Calculated properties

Crystal & Space group & Case & Theory & Remark & Energy of substitution [eV] \\
\hline
orthorhombic Y$_{2}$FePt$_{3}$Si$_{4}$ & C222 & substitutional gallium on the silicon site ($\mathrm{Ga_{Si}}$) (site 1 of 3), site fraction 1/12 & r²SCAN & - & 0.0 \\
tetragonal ordered Sn$_{0.4}$Si$_{0.6}$ & I$\bar{4}$m2 & substitutional germanium on the tin site ($\mathrm{Ge_{Sn}}$) (site 2 of 3), site fraction 1/12 & MACE-MPA-0 (machine-learned potential) & - & -0.2 \\
K2LiAlH6 & Fm-3m & Ba substituting for K, 1 in 8 & LDA & doubtful: it includes the strain energy of another functional's geometry & -0.1 \\
trigonal HfTiP & P31m & substitutional manganese on the hafnium site ($\mathrm{Mn_{Hf}}$), site fraction 1/9 & PBEsol & - & 2.1 \\
PdAl3 & Pnma & Ga substituting for Al (9-fold site), 1 in 24 & WC & doubtful: it includes the strain energy of another functional's geometry & 0.1 \\
Co5Al4Ge & P4/mmm & Fe substituting for Co (site 2 of 3), 1 in 20 & MACE-MPA-0 (machine-learned potential) & - & 0.3 \\
rhombohedral Ta$_{2}$NiAl$_{3}$ & R$\bar{3}$m & substitutional silicon on the aluminum site ($\mathrm{Si_{Al}}$), site fraction 1/12 & HSE06 & - & -0.5 \\
orthorhombic TiMo$_{2}$TaSi$_{4}$ & Pmm2 & substitutional tungsten on the molybdenum site ($\mathrm{W_{Mo}}$) (next to 2 Mo, 6 Si and 4 Ta), site fraction 1/8 & PET-MAD-S 1.6 (machine-learned potential) & - & 0.4 \\
orthorhombic Hg$_{4}$S$_{2}$SeTe & Pmm2 & substitutional iodine on the selenium site ($\mathrm{I_{Se}}$), site fraction 1/4 & N12 & doubtful: it includes the strain energy of another functional's geometry & 0.2 \\
trigonal Ca$_{3}$Au$_{2}$Zn$_{2}$Sb$_{4}$ & P$\bar{3}$m1 & substitutional lutetium on the calcium site ($\mathrm{Lu_{Ca}}$) (12-fold site), site fraction 1/9 & r2SCAN+SOC & doubtful: it includes the strain energy of another functional's geometry & 1.2 \\
orthorhombic ordered GaP$_{0.75}$Sb$_{0.25}$ & Amm2 & substitutional arsenic on the antimony site ($\mathrm{As_{Sb}}$), site fraction 1/4 & r²SCAN & - & -1.0 \\
Sr3SiO & Pnma & Sn substituting for Si, 1 in 8 & r²SCAN & - & -0.9 \\
tetragonal Hf$_{3}$Ge$_{2}$ & P4/mbm & substitutional sodium on the hafnium site ($\mathrm{Na_{Hf}}$) (4-fold site), site fraction 1/18 & r²SCAN & - & 2.2 \\
rhombohedral Sb$_{2}$Se$_{2}$Te & R3m & substitutional iodine on the selenium site ($\mathrm{I_{Se}}$) (6-fold site), site fraction 1/14 & PET-OMat-S (machine-learned potential) & doubtful: it includes the strain energy of another functional's geometry & 0.4 \\
orthorhombic Cs$_{4}$Cu$_{2}$SbBi & Amm2 & substitutional zinc on the copper site ($\mathrm{Zn_{Cu}}$), site fraction 1/8 & HSE06 & doubtful: it includes the strain energy of another functional's geometry & 0.6 \\
monoclinic Ge$_{2}$Sb$_{2}$SeTe$_{4}$ & Cm & substitutional cadmium on the antimony site ($\mathrm{Cd_{Sb}}$) (next to 2 Se and 4 Te), site fraction 1/8 & r2SCAN+rVV10 & - & -0.6 \\
orthorhombic Ta$_{2}$Ru$_{3}$Pd$_{3}$ & Pmmm & substitutional nickel on the palladium site ($\mathrm{Ni_{Pd}}$) (next to 2 Pd, 6 Ru and 4 Ta), site fraction 1/12 & r2SCAN+rVV10 & - & 0.2 \\
tetragonal La$_{3}$Zn$_{2}$Ga & P4/mmm & substitutional silver on the zinc site ($\mathrm{Ag_{Zn}}$), site fraction 1/8 & r²SCAN & - & 0.1 \\
orthorhombic lanthanum scandate & - & substitutional phosphorus on the oxygen site ($\mathrm{P_{O}}$) (4-fold site), site fraction 1/24 & HSE06 & - & 7.7 \\
Cu2HgI4 & P-42m & S substituting for I, 1 in 16 & optB88-vdW & doubtful: it includes the strain energy of another functional's geometry & 0.6 \\
orthorhombic B$_{5}$N$_{4}$As & Imm2 & substitutional aluminum on the boron site ($\mathrm{Al_{B}}$) (next to 3 N), site fraction 1/25 & HSE06 & doubtful: the cell isn't fully relaxed & 1.3 \\
monoclinic silica (SiO$_{2}$) & C2/m & substitutional bromine on the oxygen site ($\mathrm{Br_{O}}$) (site 4 of 8), site fraction 1/24 & vdW-DF2 & doubtful: it includes the strain energy of another functional's geometry & 6.0 \\
rhombohedral LaSb$_{5}$O$_{12}$ & R$\bar{3}$m & substitutional bismuth on the antimony site ($\mathrm{Bi_{Sb}}$) (6-fold site), site fraction 1/10 & PET-OMat-S+D3(BJ) (machine-learned potential) & - & 2.6 \\
triclinic Pb$_{3}$Sn$_{3}$S$_{4}$Se$_{2}$ & P$\bar{1}$ & substitutional aluminum on the tin site ($\mathrm{Al_{Sn}}$) (next to 3 S and 3 Se), site fraction 1/9 & PET-MAD-S 1.6 (machine-learned potential) & - & -0.9 \\